First-principles data

GaTi$_{4}$C$_{2}$Se (space group #187), Nb substitutional on Ti (NbTi) (site 2 of 2), 1-in-16 replacement by mBEEF => density of electronic states g(E) within roughly 0.4 eV on either side of the Fermi level 0.324 states/eV per atom
PbSi$_{2}$C$_{3}$ (space group #156), P substitutional on Si (PSi) (site 1 of 4), 1-in-12 replacement by r2SCAN => R(589 nm) 26.45 %, n(589 nm) 3.092, Im(ñ) at 589 nm 0.267, n(193 nm) 3.275, Im(ñ) at 193 nm 2.346
SnMg$_{2}$SiN$_{4}$ (space group #4), C substitutional on N (CN) (site 4 of 4), 1-in-16 replacement by r²SCAN+D3(BJ) => total spin magnetic moment of the cell 1 μB, largest local magnetic moment (spin contribution) 0.450 μB
RuAl12 (space group Im-3), neutral C interstitial, 26-atom cell by PBEsol => density of electronic states g(E) within roughly 0.4 eV on either side of the Fermi level 0.328 states/eV per atom
Co$_{7}$Rh$_{6}$Ir (space group #156) by LDA => density of electronic states g(E) within roughly 0.4 eV on either side of the Fermi level 1.365 states/eV per atom, near-E$_{F}$ spin polarization 2.24 %, largest local magnetic moment (spin contribution) 1.553 μB
NiS$_{2}$, thin (100)-oriented layer, ~9 Å thick by BLYP => density of electronic states g(E) within roughly 0.2 eV on either side of the Fermi level 0.730 states/eV per atom
Ag$_{3}$Mg$_{4}$ (space group #148), neutral antisite Mg on the Ag sublattice (MgAg), 28-atom cell, Ag-rich growth conditions by PET-MAD-S 1.6 (machine-learned potential) => defect formation enthalpy ΔH$_{f}$ 0.85 eV
Ru$_{3}$TaSi$_{2}$ (space group #123) by WC => density of electronic states g(E) within roughly 0.4 eV on either side of the Fermi level 0.517 states/eV per atom
CdAg5Al10 (space group Cm), far pair by PBEsol (remark: doubtful: the cells may differ in a second way, such as a distortion that only some of them made, so their differences needn't come from the stated change) => binding energy E$_{b}$ of the defect pair (negative for attraction) -0.138 eV
GaRbPH(11$\bar{2}$0) (space group #156), d$_{slab}$ = 7.9 Å by r2SCAN => surface formation energy 0.42 J m⁻²
Cr$_{6}$TiP$_{4}$ (space group #187), As substitutional on P (AsP) (6-fold site), 8.33% As substitution by PBEsol (remark: doubtful) => density of electronic states g(E) within roughly 0.4 eV on either side of the Fermi level 0.939 states/eV per atom, near-E$_{F}$ spin polarization 4.34 %, total spin magnetic moment of the cell 3.544 μB, largest local magnetic moment (spin contribution) 1.074 μB
La$_{2}$LiO$_{3}$H (space group #71) by PBEsol => calculated largest gap near E$_{F}$ 1.807 eV, calculated occupied-unoccupied gap 1.807 eV